Simulation summary

Within transition-state theory on rev-vdW-DF2//r2SCAN+rVV10 (no better than guessing on published processes), the initial uptake of tricarbonyl(trimethylenemethane)ruthenium after the inhibitor benzotriazole (100 Pa; a layer with a one-molecule gap in each cell wherever it stays) on bare TiN(100) vs. amorphous SiO<sub>2</sub> (4.1 OH nm⁻²) (p<sub>precursor</sub> = 10 Pa) (remark: this method missed its lab check on sticking probabilities; first steps on ideal surfaces, not a film's selectivity; one patch of a glass that a learned potential made; the reference surface relaxed to a lower form; the slab has a lower form; this approach missed its lab check on selectivity; uptake on SiO2 may be too low; uptake on TiN(100) is rough) is found to have a log₁₀ of the uptake-rate ratio of TiN(100) to SiO<sub>2</sub> at 150 °C of -27.1 and a log₁₀ of the uptake-rate ratio of TiN(100) to SiO<sub>2</sub> at 250 °C of -22.1.